We ran r2SCAN on a (100)-oriented Pt2Ga2O7 surface (No. 12) and found that its surface energy is 1.16 J/m2.
We ran r2SCANh on LiLuSiO4 (lithium lutetium orthosilicate) (No. 62) (remark: without LO-TO splitting) and found that its highest phonon wavenumber at q = 0 (without LO–TO splitting) is 1063 1/cm.
We ran r2SCAN+rVV10 on Rh3IrS6 (No. 2) and found that its calculated energy band gap is 0.54 eV.
When Be2SiTe4 (No. 121) (temperature: 300) is calculated with r2SCAN+rVV10, the lattice thermal conductivity κL in the c direction at room temperature from the phonon BTE with the r2SCAN functional is 1.04 W/(m K).
We ran HSE06 with spin-orbit coupling where it matters, averaged at 300 K, over all directions on Mg3As2 (trimagnesium diarsenide) (No. 43) (carriers: both) and found that its average effective mass of holes with the HSE06 hybrid functional is 0.60 m0.
We ran r2SCAN on Ga4NbO8 (No. 12) and found that its ΔHf is -2.23 eV per atom.
When BaLaScTaO6 (No. 216) is calculated with r2SCAN, the RMS Fermi velocity vF,rms is 3.61 10⁵ m/s, the a-axis plasma energy ħω_p is 2.88 eV, the plasma frequency ωp along b is 2.88 eV and the plasma energy along the c direction is 2.88 eV.
We ran r2SCAN+rVV10 on CdIn (No. 129) and found that its magnetic moment per atom is 0.00 μB/atom.
When TaW2 (No. 139) (spin-orbit: if heavy) is calculated with the Boltzmann equation for a metal (on r2SCAN's electron-phonon coupling, with PBEsol's spin-orbit correction), the intrinsic (phonon-limited) resistivity ρ at room temperature is 5.64 μΩ cm, the minimum over directions of the phonon-limited resistivity ρ at room temperature (r2SCAN, with SOC correction if any) is 5.25 μΩ cm, the maximum-to-minimum directional resistivity ratio from r2SCAN with any spin-orbit coupling correction is 1.26, the electron MFP at room temperature (r²SCAN, incl. SOC correction if any) is 20.3 nm, the Drude momentum relaxation time of electrons at room temperature in r2SCAN, with any spin-orbit coupling correction included is 21.5 fs and the line resistivity at 8 nm linewidth and 300 K (square cross-section, r2SCAN with any spin-orbit coupling correction) is 19.5 μΩ cm.
When a (113)-oriented CoSc2RhTe2 surface (No. 115) (no spin) is calculated with r2SCAN, the surface energy is 1.25 J/m2.
When Nb2VO4 (No. 58) is calculated with r2SCAN+U, the shear modulus G is 120 GPa and the elastic modulus is 295 GPa.
When NaLa3In2Se8 (No. 122) is calculated with r2SCAN, the ΔHf is -1.63 eV per atom.